Simulation summary

MnPd2Zn (space group I4/mmm)
functional: r²SCAN
shear modulus of elasticity: 62 GPa
tensile modulus: 164 GPa

FeGeHO4 (space group P21)
functional: r²SCAN+U
shear modulus of elasticity: 114 GPa
tensile modulus: 283 GPa